Q: What does r2SCAN+D4 give for a neutral Ga-on-Te antisite (site 3 of 3) in SbGaTe<sub>3</sub> [No. 2] (30 atoms per supercell, pure elements as reference) (remark: doubtful: it includes the strain energy of another functional's geometry)?
A: The E<sub>form</sub> is 0.78 eV.

Task: estimate the PET-OMAD-S (machine-learned potential) result for a neutral Mg monovacancy in MgPd<sub>5</sub>Bi [No. 123] (28 atoms per supercell, pure elements as reference).
Answer: E<sub>form</sub> 3.51 eV

Task: estimate the DFT-r2SCAN result for a neutral Rb monovacancy in Rb<sub>2</sub>LiTiCl<sub>6</sub> [No. 164] (30 atoms per supercell, pure elements as reference).
Answer: E<sub>form</sub> 3.42 eV

Task: estimate the DFT-r2SCAN result for a neutral As monovacancy in Pd<sub>4</sub>Cu<sub>3</sub>As [No. 139] (32 atoms per supercell, pure elements as reference).
Answer: E<sub>form</sub> 1.25 eV